First-principles data

Q: What does DFT-r2SCAN give for Zn on Al's site next to interstitial H in wurtzite AlN (P63mc) (net spin 0 μB at charge 0 and 1 μB at charge -1, in a metastable form at charge 0) (remark: one charge is never the lowest (negative U); one vibration describes it poorly; from an extrapolated curve; such barriers missed their lab check, and real ones can be far lower)?
A: The classical capture barrier from the configuration-coordinate curves (electron capture at charge 0) is 0.99 eV and the Marcus capture barrier (electron capture at charge 0) is 0.94 eV.

Task: estimate the DFT-HSE06 result for Au on Si's site next to interstitial Cr in diamond cubic Si (Fd-3m) (net spin 3 μB at charge 0 and 4 μB at charge -1) (remark: from an extrapolated curve; such barriers missed their lab check, and real ones can be far lower).
Answer: classical capture barrier from the configuration-coordinate curves (electron capture at charge 0) 0.00 eV and classical capture barrier from the configuration-coordinate curves (hole capture at charge -1) 1.56 eV

Q: What does DFT-r2SCAN give for a Si–vacancy defect pair (Si_{Ga}–Vac_{Ga}) in gallium mononitride (spin state with total moment 1 μB for defect charge -1 and 0 μB for defect charge -2) (remark: such barriers missed their lab check, and real ones can be far lower)?
A: The classical capture barrier from the configuration-coordinate curves (electron capture at charge -1) is 0.08 eV, the Marcus capture barrier (electron capture at charge -1) is 0.17 eV and the Marcus capture barrier (hole capture at charge -2) is 0.54 eV.

Task: estimate the HISS result for an Ir-on-Ti substitution in rutile titanium(IV) oxide (spin state with total moment 2 μB for defect charge +1 and 1 μB for defect charge 0) (remark: depends on the cell's size; the host also self-traps holes; such barriers missed their lab check, and real ones can be far lower).
Answer: classical capture barrier from the configuration-coordinate curves (hole capture at charge 0) 0.35 eV and Marcus capture barrier (hole capture at charge 0) 0.36 eV

Q: What does HISS give for a vacancy–vacancy defect pair (Vac_{Hf}–Vac_{O}) in monoclinic hafnium(IV) oxide (P21/c) (O site with Hf coordination number 3 and average bond distance 2.08 Å, supercell moment 1 μB for charge -1, 0 μB for charge -2) (remark: one charge is never the lowest (negative U); the host also self-traps holes; from an extrapolated curve; such barriers missed their lab check, and real ones can be far lower)?
A: The classical capture barrier from the configuration-coordinate curves (hole capture at charge -2) is 0.05 eV.

Q: What does DD-r2SCAN give for a Fe-on-Hf substitution in hafnium zirconate (Pc) (N↑ − N↓ equivalent to 4 μB at q = +2 and 5 μB at q = +1, higher-lying local minimum at q = +2) (remark: the same atoms are lower as another defect; may be a broken-symmetry spin state; the spin is unsure; the host also self-traps holes; from an extrapolated curve; such barriers missed their lab check, and real ones can be far lower)?
A: The classical capture barrier from the configuration-coordinate curves (hole capture at charge +1) is 0.03 eV and the Marcus capture barrier (hole capture at charge +1) is 0.04 eV.

Task: estimate the DD-r2SCAN result for a W-on-Al substitution in corundum (aluminum(III) oxide) (spin state with total moment 0 μB for defect charge +3 and 1 μB for defect charge +2) (remark: the carrier changes its orbital on the way; a lower state was found; such barriers missed their lab check, and real ones can be far lower).
Answer: classical capture barrier from the configuration-coordinate curves (hole capture at charge +2) 0.68 eV and Marcus capture barrier (hole capture at charge +2) 0.59 eV

Q: What does DD-r2SCAN give for In on Zn's site next to a vacancy of O in wurtzite ZnO (P63mc) (net spin 1 μB at charge +2 and 0 μB at charge +1) (remark: one charge is never the lowest (negative U); the pair isn't bound at some charges; from an extrapolated curve; such barriers missed their lab check, and real ones can be far lower)?
A: The classical capture barrier from the configuration-coordinate curves (hole capture at charge +1) is 0.00 eV.

Task: estimate the DFT-HSE06 result for a Co-on-Ge substitution in tetragonal germanium(IV) oxide (N↑ − N↓ equivalent to 0 μB at q = -1 and 1 μB at q = -2, higher-lying local minimum at q = -2) (remark: a lower electronic state was found; a real capture probably passes through an excited state; such barriers missed their lab check, and real ones can be far lower).
Answer: classical capture barrier from the configuration-coordinate curves (electron capture at charge -1) 0.27 eV, Marcus capture barrier (electron capture at charge -1) 0.27 eV, classical capture barrier from the configuration-coordinate curves (hole capture at charge -2) 1.77 eV and Marcus capture barrier (hole capture at charge -2) 1.63 eV

Q: What does DFT-r2SCAN give for a P–P defect pair (P_{Si}–P_{Si}) in alpha-quartz silicon(IV) oxide (spin state with total moment 0 μB for defect charge +2 and 1 μB for defect charge +1) (remark: one charge is never the lowest (negative U); the pair isn't bound at some charges; one vibration describes it poorly; the carrier changes its orbital on the way; such barriers missed their lab check, and real ones can be far lower)?
A: The classical capture barrier from the configuration-coordinate curves (hole capture at charge +1) is 0.00 eV.

Task: estimate the DFT-r2SCAN result for a Fe-on-Zr substitution in m-zirconium(IV) oxide (spin state with total moment 4 μB for defect charge 0 and 5 μB for defect charge -1) (remark: the spin is unsure; from an extrapolated curve; such barriers missed their lab check, and real ones can be far lower).
Answer: classical capture barrier from the configuration-coordinate curves (electron capture at charge 0) 1.02 eV and Marcus capture barrier (electron capture at charge 0) 1.49 eV

Q: What does DD-r2SCAN give for a Ge-on-Y substitution in cubic yttrium sesquioxide (Y site with O coordination number 6 and average bond distance 2.28 Å, supercell moment 1 μB for charge -2, 0 μB for charge -3) (remark: such barriers missed their lab check, and real ones can be far lower)?
A: The classical capture barrier from the configuration-coordinate curves (electron capture at charge -2) is 0.02 eV and the Marcus capture barrier (electron capture at charge -2) is 0.02 eV.

Task: estimate the DD-r2SCAN result for a Ge–H defect pair (Ge_{Si}–H_{i}) in 4H-carborundum (Si_k site, net magnetic moment 1 μB when the charge is 0 and 0 μB when it is -1) (remark: one charge is never the lowest (negative U); the pair isn't bound at some charges; from an extrapolated curve; such barriers missed their lab check, and real ones can be far lower).
Answer: classical capture barrier from the configuration-coordinate curves (hole capture at charge -1) 0.28 eV

Q: What does DFT-r2SCAN give for a Co-on-In substitution in c-diindium trioxide (In sublattice position coordinated by 6 O atoms, mean separation 2.18 Å, total spin magnetization 1 μB (charge state +1), 2 μB (charge state 0), metastable state of the 0 defect) (remark: a lower electronic state was found; such barriers missed their lab check, and real ones can be far lower)?
A: The classical capture barrier from the configuration-coordinate curves (electron capture at charge +1) is 0.05 eV and the Marcus capture barrier (electron capture at charge +1) is 0.04 eV.

Task: estimate the DFT-r2SCAN result for a Pt-on-Ti substitution in tetragonal strontium titanium trioxide (spin state with total moment 0 μB for defect charge 0 and 1 μB for defect charge -1) (remark: one charge would lose its carrier to a band; depends on the cell's size; may include a distortion of the host itself; such barriers missed their lab check, and real ones can be far lower).
Answer: classical capture barrier from the configuration-coordinate curves (hole capture at charge -1) 0.63 eV

Q: What does DFT-HSE06 give for an Au-on-Zn substitution in zinc monoselenide (spin state with total moment 1 μB for defect charge 0 and 0 μB for defect charge -1) (remark: such barriers missed their lab check, and real ones can be far lower)?
A: The classical capture barrier from the configuration-coordinate curves (electron capture at charge 0) is 2.40 eV and the Marcus capture barrier (hole capture at charge -1) is 0.27 eV.

Task: estimate the DFT-r2SCAN result for a C–Hf defect pair (C_{Si}–Hf_{Si}) in beta-trisilicon tetranitride (spin state with total moment 1 μB for defect charge -1 and 0 μB for defect charge -2) (remark: it has rearranged away from the named sites; one vibration describes it poorly; such barriers missed their lab check, and real ones can be far lower).
Answer: classical capture barrier from the configuration-coordinate curves (electron capture at charge -1) 0.00 eV

Task: estimate the DFT-HSE06 result for a Co-on-Mg substitution in magnesium monoxide (N↑ − N↓ equivalent to 2 μB at q = +1 and 3 μB at q = 0, higher-lying local minimum at q = +1) (remark: a lower electronic state was found; such barriers missed their lab check, and real ones can be far lower).
Answer: classical capture barrier from the configuration-coordinate curves (electron capture at charge +1) 1.86 eV, Marcus capture barrier (electron capture at charge +1) 2.33 eV and Marcus capture barrier (hole capture at charge 0) 0.00 eV

Q: What does DFT-HSE06 give for a Ca–vacancy defect pair (Ca_{Ga}–Vac_{O}) in beta-gallium sesquioxide (C2/m) (Ga site with 6 O neighbours at a mean 2.00 Å and O site with 3 Ga neighbours at a mean 1.87 Å, magnetic moment 1 μ_B at q = 0 and 0 μ_B at q = -1, metastable configuration at q = 0) (remark: one charge is never the lowest (negative U); such barriers missed their lab check, and real ones can be far lower)?
A: The classical capture barrier from the configuration-coordinate curves (electron capture at charge 0) is 0.04 eV and the Marcus capture barrier (electron capture at charge 0) is 0.06 eV.

Task: estimate the DD-r2SCAN result for a C–vacancy defect pair (C_{As}–Vac_{As}) in gallium monoarsenide (N↑ − N↓ equivalent to 0 μB at q = 0 and 1 μB at q = -1, higher-lying local minimum at q = 0) (remark: one charge is never the lowest (negative U); such barriers missed their lab check, and real ones can be far lower).
Answer: classical capture barrier from the configuration-coordinate curves (electron capture at charge 0) 0.02 eV and Marcus capture barrier (electron capture at charge 0) 0.01 eV

Task: estimate the DD-r2SCAN result for a Ca-on-Sn substitution in rutile tin(IV) oxide (P42/mnm) (N↑ − N↓ equivalent to 2 μB at q = +2 and 3 μB at q = +1, higher-lying local minimum at q = +2) (remark: may be a broken-symmetry spin state; the spin is unsure; the carrier's state changes on the way, so the curve is extrapolated; from an extrapolated curve; such barriers missed their lab check, and real ones can be far lower).
Answer: classical capture barrier from the configuration-coordinate curves (electron capture at charge +2) 0.74 eV and Marcus capture barrier (electron capture at charge +2) 0.86 eV

Q: What does DFT-r2SCAN give for Bi on In's site in zinc-blende InP (F-43m) (net spin 0 μB at charge +2 and 1 μB at charge +1) (remark: from an extrapolated curve; such barriers missed their lab check, and real ones can be far lower)?
A: The classical capture barrier from the configuration-coordinate curves (electron capture at charge +2) is 0.79 eV.

Task: estimate the DFT-r2SCAN result for a Sn–vacancy defect pair (Sn_{Ga}–Vac_{Ga}) in indium gallium zinc oxide (P2/m) (ordered cations, spin moment of 1 μB in the -1 charge state and 0 μB in the -2 charge state) (remark: one charge is never the lowest (negative U); from an extrapolated curve; such barriers missed their lab check, and real ones can be far lower).
Answer: classical capture barrier from the configuration-coordinate curves (hole capture at charge -2) 0.07 eV